Calculated properties

| Compound | Case | Theory | Remark | Result |
|---|---|---|---|---|
| gaseous IrFCl3 | name: trichlorofluoroiridium | G0W0@ωB97X-D3(BJ)//ωB97X-D3(BJ) | not checked against measurements | electron binding energy of occupied level 13, numbered downward from the highest with degenerate levels taken together 13.2 eV; electron binding energy of occupied level 14, numbered downward from the highest with degenerate levels taken together 13.9 eV; electron binding energy of occupied level 15, numbered downward from the highest with degenerate levels taken together 14.2 eV; electron binding energy of occupied level 16, numbered downward from the highest with degenerate levels taken together 14.2 eV; electron binding energy of occupied level 17, numbered downward from the highest with degenerate levels taken together 14.4 eV; electron binding energy of occupied level 18, numbered downward from the highest with degenerate levels taken together 14.8 eV |
| gaseous PO(OH)2 | name: dihydroxooxophosphorus | G0W0@ωB97X-D3(BJ)//ωB97X-D3(BJ) | not checked against measurements | electron binding energy of occupied level 13, numbered downward from the highest with degenerate levels taken together 30.4 eV; electron binding energy of occupied level 14, numbered downward from the highest with degenerate levels taken together 32.9 eV; electron binding energy of occupied level 15, numbered downward from the highest with degenerate levels taken together 34.0 eV |
| gaseous MoCl4(PMe3)2 | name: tetrachlorobis(trimethylphosphine)molybdenum | G0W0@ωB97X-D3(BJ)//ωB97X-D3(BJ) | not checked against measurements | electron binding energy of occupied level 13, numbered downward from the highest with degenerate levels taken together 12.4 eV; electron binding energy of occupied level 14, numbered downward from the highest with degenerate levels taken together 12.6 eV; electron binding energy of occupied level 15, numbered downward from the highest with degenerate levels taken together 12.9 eV; electron binding energy of occupied level 16, numbered downward from the highest with degenerate levels taken together 12.9 eV; electron binding energy of occupied level 17, numbered downward from the highest with degenerate levels taken together 14.0 eV; electron binding energy of occupied level 18, numbered downward from the highest with degenerate levels taken together 14.6 eV |
| gaseous Hf(MeCp)2Me | name: methylbis(methylcyclopentadienyl)hafnium | G0W0@ωB97X-D3(BJ)//ωB97X-D3(BJ) | not checked against measurements | electron binding energy of occupied level 13, numbered downward from the highest with degenerate levels taken together 16.6 eV; electron binding energy of occupied level 14, numbered downward from the highest with degenerate levels taken together 17.6 eV; electron binding energy of occupied level 15, numbered downward from the highest with degenerate levels taken together 18.0 eV; electron binding energy of occupied level 16, numbered downward from the highest with degenerate levels taken together 20.5 eV; electron binding energy of occupied level 17, numbered downward from the highest with degenerate levels taken together 21.3 eV; electron binding energy of occupied level 18, numbered downward from the highest with degenerate levels taken together 22.3 eV |